Simulation summary

At the DFT-r2SCAN level, ordered Sr0.2Ca0.8O (C2/m) shows a rate of change of the band gap with pressure of -3.9 meV/GPa, a calculated dE_g/d ln V of 0.43 eV, a calculated aV (lowest direct gap) of 0.80 eV and a bulk modulus (K) of 110 GPa.